PBE+D3(BJ) predicts that a (110)-oriented slab of InAs (indium monoarsenide) (roughly 9 Å in thickness, outermost As sites occupied by Sb) has an ionization energy of 4.42 eV.
PBE predicts that a (010)-oriented ordered Ga₁.₅Al₀.₅S₃ surface (Cm) (d_slab = 7.3 Å) (remark: doubtful: the cells may differ in a second way, such as a distortion that only some of them made, so their differences needn't come from the stated change) has an electron affinity χ of 4.06 eV.
revPBE gives a 2D sheet of S1 Ta1 Te1 (R3m) (1L nanosheet) an average DOS within approximately ±0.2 eV of the Fermi level of 1.009 states/eV per atom.
r2SCAN predicts that a (0001)-oriented hexagonal close-packed nickel surface (d_slab = 16.1 Å) (remark: doubtful: the cells may be in different spin or electronic states, so their differences needn't come from the stated change) has an average DOS within approximately ±0.2 eV of the Fermi level of 1.490 states/eV per atom, a spin polarisation near the Fermi level of -80.81 % and a largest single-site spin moment (m_max) of 0.813 Bohr magnetons.
PET-OMAD-S (machine-learned potential) gives TiPd2PtSi3Ge (Pm) a formation enthalpy of -0.55 eV per atom.
PBEsol gives Al2 Ga1 In1 Se1 Te3 (Immm) an average DOS within approximately ±0.4 eV of the Fermi level of 0.375 states/eV per atom.
HSEsol predicts that a (010)-oriented Pt1 Si1 Ti1 surface (Pnma) (d_slab = 5.7 Å) has a work function φ of 4.69 eV.
PBEsol predicts that a (010)-oriented ordered HgS₀.₅Se₀.₅ surface (Cm) (d_slab = 8.5 Å) has an average nearest-neighbor distance of 2.520 Å, a height difference between the highest and lowest nuclei in the film of 6.875 Å and a shortest interatomic distance d_min of 2.395 Å.
HSE06@PBE gives a (010)-oriented Ba1 C1 Cl1 N1 S1 surface (P2₁/m) (d_slab = 11.4 Å) an ionization energy of 6.28 eV.
revPBE gives a neutral O vacancy (next to 1 Hf and 2 Sn) in HfSnO4 (Cmmm) (24-atom cell, from the pure elements) (remark: doubtful: it includes the strain energy of another functional's geometry) a defect formation energy of 3.99 eV.
SevenNet-l3i5 (machine-learned potential) predicts that B2 N1 P1 (R3m) (remark: doubtful: it relaxed to a cell whose proportions differ from the given one's by over 8%) has an atomic volume of 8.1 A^3/atom.
PBEsol gives a (112̄0)-oriented slab of Cd2 Th1 (roughly 8 Å in thickness, outermost Th sites occupied by La) (remark: doubtful) an average DOS within approximately ±0.2 eV of the Fermi level of 0.949 states/eV per atom.
PBEsol gives a (010)-oriented Co1 Mn1 P1 surface (Pnma) (d_slab = 6.8 Å) a net spin moment of 0.97 μ_B/atom.
PBEsol predicts that a (010)-oriented Bi1 Ge2 Sb1 Te5 surface (Cm) (d_slab = 12.1 Å) has an electron affinity χ of 4.09 eV.
LDA gives a (110)-oriented Fe1 Ni2 Pt1 surface (Pmmm) (d_slab = 4.2 Å) (remark: doubtful: it includes the strain energy of another functional's geometry) a surface energy σ of 2.25 J/m^2.
PET-OMat-S (machine-learned potential) predicts that the (010) surface of TiTaAl4 (Amm2) (5.8 Å film) has a surface energy σ of 1.76 J/m^2.
LDA predicts that a (0001)-oriented slab of Tl (elemental thallium) (film thickness ~14 Å) has an average DOS within approximately ±0.2 eV of the Fermi level of 0.535 states/eV per atom.
LDA+U predicts that a sheet of Sn3V2O8 (C2) (1 layer) has an electron affinity χ of 3.46 eV.
r2SCAN gives a 2D sheet of ordered In₀.₅Ga₀.₅Se (R3m) (4-layer) (remark: doubtful) an electron affinity χ of 5.10 eV.
PBEsol+D3 gives a neutral Ga vacancy (V_{Ga}) (site 4 of 4) in Ga2 In2 S2 Se1 Te1 (P31m) (simulation box of 24 atoms) (remark: doubtful) a net μ_spin per cell of 0.090 Bohr magnetons and a largest single-site spin moment (m_max) of 0.011 Bohr magnetons.
PET-OMat-S (machine-learned potential) predicts that a (010)-oriented Si4 Ta1 Ti1 surface (Amm2) (d_slab = 5.3 Å) has a surface energy σ of 1.92 J/m^2.
PBE predicts that Ge at the Al position (Ge_{Al}) in Al1 Ga1 P1 Sb1 (R3m) (1 out of 7) (remark: doubtful) has an average DOS within approximately ±0.4 eV of the Fermi level of 0.135 states/eV per atom.
r2SCAN predicts that a neutral Mg vacancy (V_{Mg}) (12-fold site) in C14 CaMg₂ (Mg-rich environment, 36 atoms per supercell) (remark: doubtful) has a defect formation energy of 1.00 eV.
PET-OMat-S+D3(BJ) (machine-learned potential) predicts that a neutral In vacancy (V_{In}) in In2 N6 Sc1 Y3 (Pmmm) (supercell size: 24 atoms, reference: pure elements) has a defect formation energy of 3.91 eV.